Calculated properties

r²SCAN+rVV10 gives a freestanding (010)-oriented Hf0.5Zr0.5O2 thin film 8 cation layers thick, cut from the ferroelectric orthorhombic Pca2_1 phase (polar axis c, Hf and Zr in alternate planes, in-plane lattice relaxed, with areas as cut, bare) (remark: not checked against measurements) a lower principal in-plane strain from the bulk's lattice (positive if tensile) of -0.51 %, a higher principal in-plane strain from the bulk's lattice (positive if tensile) of 0.80 % and an energy gained by relaxing the in-plane lattice of 2.4 meV per cation.
r²SCAN+rVV10 gives a free-standing (010) film of 6 cation layers cut from monoclinic (P21/c) ZrO2 (in-plane lattice relaxed, with areas as cut, bare) (remark: not checked against measurements) a lower principal in-plane strain from the bulk's lattice (positive if tensile) of -2.12 %, a higher principal in-plane strain from the bulk's lattice (positive if tensile) of 0.23 % and an energy gained by relaxing the in-plane lattice of 13.3 meV per cation.